First-principles data

HSE06 on r2SCAN geometries predicts that a Ga atom (bonded to 5 O at 1.85 to 2.13 Å) in melt-quenched amorphous InGaZnO₄ (quench rate 3 K/ps) (undefected host, quenched structure no. 5) (remark: such values missed their lab check; a learned potential made the glass) has a quadrupole interaction constant C_Q of the ⁷¹Ga nucleus of 26.7 MHz.